Simulation summary

According to r2SCAN+rVV10, interstitial sodium (Na_i) in rock salt PbSe has a distance from the Na atom to its nearest neighbour, Se (charge +1) of 2.75 Å.